Simulation summary

BEEF-vdW run on HNiO2 (#31) (remark: doubtful: it includes the strain energy of another functional's geometry) finished: E_form = -0.8 eV/atom; vs measured: HNiO2 (phase not stated): formation enthalpy -391.2 kJ/mol, or -1.014 eV/atom (298 K)
PET-OMAD-S (machine-learned potential) run on NiAs-type MgS finished: E_form = -1.5 eV/atom; vs measured: MgS (Fm-3m): formation enthalpy -346 kJ/mol (298.15 K)
LAK run on MgBe3Po4 (P-43m) (remark: doubtful: it includes the strain energy of another functional's geometry) finished: E_form = -0.1 eV/atom
r²SCAN run on TiCo2PdSi5 (P3m1) finished: E_form = -0.4 eV/atom
PET-MAD-S 1.6 (machine-learned potential) run on Cu-Ag compound Cu3Ag (#139) finished: E_form = 0.1 eV/atom
WC run on K6AsBi (#187) finished: E_form = -0.4 eV/atom
WC run on InAl2GaAs2Sb2 (#8) (remark: doubtful: it includes the strain energy of another functional's geometry) finished: E_form = -0.2 eV/atom
rMS-RPBEl run on LaIr2AsSi (#107) finished: E_form = -0.9 eV/atom
GGA-PBEsol run on Zn5CdSiO8 (#71) finished: E_form = -1.6 eV/atom
PET-OMat-S (machine-learned potential) run on hafnium magnesium gallium nitride (Hf4MgGaN2) (#187) finished: E_form = -1.0 eV/atom
r²SCAN run on Sc-Ir-Al compound Sc5Ir6Al (#71) finished: E_form = -1.1 eV/atom
r²SCAN run on Y3IrCuNiAl3 (#190) finished: E_form = -0.7 eV/atom
HSE06+D3(BJ) run on C2H6Cl5TaSe (Cmc21) (remark: doubtful: it includes the strain energy of another functional's geometry) finished: E_form = -0.7 eV/atom
HSE run on Mo-Al compound MoAl5 (#182) finished: E_form = -0.3 eV/atom
GGA-PBEsol run on K2AgAuCl5F (#42) finished: E_form = -1.2 eV/atom
GGA-PBEsol run on Sr4MgZn3Ge4 (C2/m) finished: E_form = -0.5 eV/atom
RPA@r²SCAN run on InSc2CSn (P4/mmm) finished: E_form = -0.4 eV/atom
GGA-PBEsol run on Li2PbSnS2Se2 (#113) finished: E_form = -0.8 eV/atom
GGA-PBEsol run on ruthenium palladium iridium silicide (RuPd3Ir2Si3) (#44) finished: E_form = -0.5 eV/atom
r²SCAN+rVV10 run on Mo2V2S3Te5 (#156) finished: E_form = -0.6 eV/atom
GGA-PBEsol run on TiHf2TaSi4 (Pmmm) finished: E_form = -0.5 eV/atom
r²SCAN run on Cs2La2TeSe3 (#156) finished: E_form = -2.0 eV/atom
LDA run on ScVFe2C (P4/mmm) finished: E_form = -0.2 eV/atom
PET-OMat-S (machine-learned potential) run on ordered CdS0.75Se0.25 (#25) (remark: doubtful: it includes the strain energy of another functional's geometry) finished: E_form = -0.4 eV/atom